Calculated properties

At the rev-vdW-DF2 level, the band of the antisymmetric Si-O stretch of O bonded to two Si (one mode per cell) at the reacting site before the step O-H* + O-SiMe2(NMe2)* → (O)2SiMe2* + HNMe2 (earlier: SiMe2(NMe2)2 binds at O-H and loses NMe2 as HNMe2) on OH-terminated amorphous SiO2 (4.1 OH nm⁻²) (1.5 nm² cell) (remark: such values missed their lab check in r2SCAN+rVV10; one small patch, and a learned potential made the glass) shows a harmonic wavenumber of 1016 cm-1.